Computed values

beta-Ag2Te (P21/c), neutral Ag vacancy (V_Ag) (10-fold site), 24-atom cell, Ag-rich growth conditions
functional: DFT-PBEsol
defect formation energy: 0.3 eV

NaLaS2 (I41/amd), (110) surface, 8.1 Å film
functional: DFT-PBE
electron affinity: 2.1 eV